First-principles data

We ran r²SCAN+rVV10 on the etch step CHF3(g) → CHF2 (on 3 W) + F (on 3 W) (CHF3 breaking its C-F bond) on clean tungsten-terminated WC(0001) surface (0.88 nm² cell) and found that its F-C distance at the transition state (a bond that the reaction breaks) is 1.84 Å and its lower bound on the transition state's imaginary frequency is 561 cm-1.